According to HSE06 on r²SCAN geometries, a Zn atom (bonded to 4 O; 3.85 Å from the defect) at interstitial H (charge +1; as a hydroxyl; nearest metals In at 2.6 Å, In at 2.6 Å, Ga at 2.8 Å, Zn at 3.1 Å and In at 3.1 Å) in low-density a-InGaZnO4 (ρ = 5.53 g/cm³) (remark: such values missed their lab check; a learned potential made the glass; includes a lasting rearrangement of the glass) has a ⁶⁷Zn NMR quadrupolar coupling parameter C_Q of -9.1 MHz.